DFT results

| crystal | system | theory | remark | result |
|---|---|---|---|---|
| Si₀.₅Ge₀.₅(100)-(2×1) surface, each dimer atom capped by one Cl | etch step (*Ge)SiCl3 + Cl(g) → *Ge• + SiCl4(g) (Cl• breaking the last Si-Ge back bond, from the Si side; once the site has reacted with 2 Cl2), at a site where one Si atom starts bonded to Cl at 2.07, Cl at 2.07, Cl at 2.09, Cl at 2.68, Ge at 2.55 Å, 1.22 nm² cell | HSE06-D3(BJ)//r2SCAN+rVV10 | not checked against measurements; includes the strain of a crowded layer; one random arrangement of the alloy; other bonds change too; without the halogen atom's spin-orbit coupling | reaction energy from the separated reactants to the separated products -4.13 eV; energy of the adsorbed product state with respect to the separated reactants -4.53 eV |
| reaction HfHCpCl2* → HfHCpCl* + Cl* on Hf/N-terminated HfN(100) | - | rev-vdW-DF2 | this method puts whole depositions too far uphill | ΔE_rxn (species adsorbed separately) 0.18 eV |
| the reaction TiBr* → Ti* + Br* on Al-terminated Al3Ti(110) precovered with 5.7 Al(CH3) per nm² | 1.4 nm² cell | optB88-vdW//rev-vdW-DF2 | this method puts whole depositions too far uphill; the layer rearranges into a lower form than its reference; an adsorbed state may be short-lived; the layer has a lower arrangement that the search missed; the search may have missed a lower arrangement of the layer | ΔE_rxn (species adsorbed separately) 0.55 eV |
| the reaction HCOOH* → COOH* + H* on Rh(100) | - | r2SCAN+rVV10//rev-vdW-DF2 | not checked against measurements | ΔE_rxn (species adsorbed separately) -1.00 eV |
| formation of NH₂* and HF* from NH₃* and F* on the silicon-terminated HfSi(210) surface (indexed with b < c < a) | - | optB88-vdW//rev-vdW-DF2 | not checked against measurements | ΔE_rxn (species adsorbed separately) 1.67 eV |
| amorphous Si3N4 with 4.3 NH2 and 4.3 NH per nm² | reaction NH2* + H2S → SH* + NH3 (surface group's replacement), 1.16 nm² cell | rev-vdW-DF2//r2SCAN+rVV10 | not checked against measurements; its edge-sharing tetrahedra may be unusually reactive; one patch of a glass that a learned potential made; the by-product is still bonded | pre-desorption reaction energy E_rxn (vs. separated reactants) 0.16 eV |
| the reaction SiBr2CH3* → SiBrCH3* + Br* on Si-terminated ZrSi2(021) (axes c < a < b) | - | RPBE//rev-vdW-DF2 | not checked against measurements | ΔE_rxn (species adsorbed separately) -0.67 eV |
| the reaction Ru(cyclo[CH2CHCHCHCHCH])(CO)3* → Ru(CO)3* + cyclo[CH2CHCHCHCHCH]* on Ru(10-11) | - | RPBE//rev-vdW-DF2 | this method puts whole depositions too far uphill; an adsorbate's ring lies on the surface, and has nearly left its metal; a ligand is bound by another atom than usual | ΔE_rxn (species adsorbed separately) -0.15 eV |
| elementary step CH₃CH(CH₃)O* → CH₃C(CH₃)O* + H* at the Si/Ti-terminated (0001) surface of Ti₅Si₃ | - | r2SCAN+rVV10//rev-vdW-DF2 | not checked against measurements; run without spin, with rev-vdW-DF2's change with spin added; the program warned about an electronic state | ΔE_rxn (species adsorbed separately) -0.49 eV |
| Si₃H₈(ads) → SiH₃SiH₂(ads) + SiH₃(ads) on Si-terminated TiSi₂(111) (C54 phase) precovered with 3.7×10¹⁴ N(CH₃)₂ per cm² | slab area 1.36 × 10⁻¹⁴ cm² per cell | RPBE//rev-vdW-DF2 | not checked against measurements; an adsorbed state may be short-lived; it may split as it lands | ΔE_rxn (species adsorbed separately) 1.17 eV |
| amorphous Hf2Si2O5N2 | reaction Si-O + NH3 → Si-NH2 + H-O of one molecule with one Si-O bond, at one 1.61 Å bond picked for a low transition state, with the attacked Si bonded to 3 O and 1 N, and the leaving O to 1 Si and 1 Hf at an angle of 166° to the bond | rev-vdW-DF2 on r2SCAN+rVV10 geometries | the same calculation in r2SCAN+rVV10 missed its lab check on reaction energies; a learned potential made the glass; other bonds change too; the search is unsure in glasses with a metal; the attacked bond doesn't fully break | energy change on reaction, starting from the free gas and the gas-free glass (negative when favoured) 0.41 eV |
| reaction vtms* → Si(CH3)2(CHCH2)* + CH3* on Al/Cu-terminated η2-CuAl(001) (axes b < c < a) | vtms: vinyltrimethylsilane, SiC5H12 | rev-vdW-DF2 | not checked against measurements | ΔE_rxn (species adsorbed separately) -0.17 eV |
| HCOOH(ads) → COOH(ads) + H(ads) on acetylacetonate-covered Ir(111) (1.9 ligands/nm²) | 1.61 nm² cell, acac: acetylacetonate | r2SCAN+rVV10//rev-vdW-DF2 | not checked against measurements | ΔE_rxn (species adsorbed separately) -1.01 eV |
| elementary step PF₂* → PF* + F* at the Co/Si-terminated (110) surface of CoSi₂ | - | optB88-vdW//rev-vdW-DF2 | not checked against measurements | ΔE_rxn (species adsorbed separately) -0.57 eV |
| Al–CH₃CH(CH₂)CH₃ bond scission in Al(CH₃CH(CH₂)CH₃)2* giving Al(CH₃CH(CH₂)CH₃)* + CH₃CH(CH₂)CH₃* on Al-terminated Ni₂Al₃(101̄1) | - | RPBE//rev-vdW-DF2 | this method puts whole depositions too far uphill | ΔE_rxn (species adsorbed separately) -0.82 eV |
| hydroxylated anatase TiO₂(001) with 4.7 terminal OH/nm² | reaction O-Ti(NMe2)3* → O-Ti(NMe2)(NMeCH2)* + HNMe2 (hydrogen transfer between ligands; following O-H* + Ti(NMe2)4 → O-Ti(NMe2)3* + HNMe2; the grafted Ti is bonded to one O of the surface), slab model with a 1.28 nm² lateral cell | HSE06-D3(BJ)//r2SCAN+rVV10 | not checked against measurements; its electronic state is in doubt; the starting surface has a lower form | E_rxn to the isolated products, best site sampled 1.97 eV |
| the reaction Mo(C6H6)* → Mo* + C6H6* on Mo(321) precovered with 16.2 O per nm² | 1.11 nm² cell | r2SCAN+rVV10//rev-vdW-DF2 | this method puts whole depositions too far uphill; an adsorbed state may be short-lived | ΔE_rxn (species adsorbed separately) 2.10 eV |
| reaction Al(CH₃O)(CH₃)₂* → Al(CH₃)₂* + CH₃O* on Al-terminated D0₂₃-ZrAl₃(110) | - | r2SCAN+rVV10//rev-vdW-DF2 | this method puts whole depositions too far uphill | ΔE_rxn (species adsorbed separately) 0.18 eV |
| SiH₃Cl* → SiH₃* + Cl* on Si-terminated tetragonal WSi₂(112) with 14.5 preadsorbed Si atoms/nm² | slab area 1.24 × 10⁻¹⁴ cm² per cell | RPBE//rev-vdW-DF2 | not checked against measurements; the surface itself rearranges; the layer rearranges into a lower form than its reference; an adsorbed state may be short-lived; the search may have missed a lower arrangement of the layer | ΔE_rxn (species adsorbed separately) -1.30 eV |
| glassy La₂Hf₂O₇ | reaction La-O + NH3 → La-NH2 + H-O of one molecule with one La-O bond, one typical site: 2.57 Å bond, attacked La with 6 O neighbors, leaving O with 4 La neighbors, angles to the bond 97°, 98° and 146° | PBE0-D3(BJ) on r2SCAN+rVV10 geometries | the same calculation in r2SCAN+rVV10 missed its lab check on reaction energies; a learned potential made the glass; other bonds change too; the search is unsure in glasses with a metal; the attacked bond doesn't fully break | energy change on reaction, starting from the free gas and the gas-free glass (negative when favoured) 0.70 eV |
| otherwise clean Ge(001)-2×1, strained by −3.0% in its plane | reaction SiH2* → SiH* + H* (decomposition of an adsorbed fragment; the group's H moves to a surface Ge atom that is bonded to its site) bridging neighbouring atoms of two dimers in one row (Ge and Ge), 2.41 nm² cell | r2SCAN+rVV10 | not checked against measurements; a state with two lone dangling bonds may have a lower, spin-polarized form | reaction energy (ΔE_rxn) 0.48 eV |
| hydroxylated monoclinic HfO₂(1̄11) surface bearing 2.3 terminal OH, 2.3 bridging OH and 2.3 H₂O per nm² | reaction O-H* + Hf(NEtMe)4 → O-Hf(NEtMe)3* + HNEtMe (first ligand exchange), simulation box cross-sectional area: 1.31 nm2 | HSE06-D3(BJ)//r2SCAN+rVV10 | not checked against measurements | ΔE_rxn (separated reactants → separated products, best site found) -2.53 eV; pre-desorption reaction energy E_rxn (vs. separated reactants) -1.79 eV |
| dissociative step Si₂H₆* → 2 SiH₃* on the Si-terminated NiSi₂(111) slab precovered to 9.5 Cl nm⁻² | slab area 1.15 × 10⁻¹⁴ cm² per cell | r2SCAN+rVV10//rev-vdW-DF2 | not checked against measurements; the surface itself rearranges; the layer rearranges into a higher form than its reference, and a lower one may exist | ΔE_rxn (species adsorbed separately) 1.05 eV |
| reaction SiH* → H* + Si* on Si-terminated Mo3Si(110) precovered with 17.7 F per nm² | slab area 1.35 × 10⁻¹⁴ cm² per cell | rev-vdW-DF2 | not checked against measurements; the surface itself rearranges; the layer rearranges into a higher form than its reference, and a lower one may exist; an adsorbed state may be short-lived | ΔE_rxn (species adsorbed separately) 0.99 eV |